1. AlZnPSe (R3m, No. 160), F substitutional on Se: r²SCAN with HSE06 band edges transition level ε(+1/−1) measured from the VBM 2.00 eV, transition level ε(+1/−1) measured down from the CBM 0.92 eV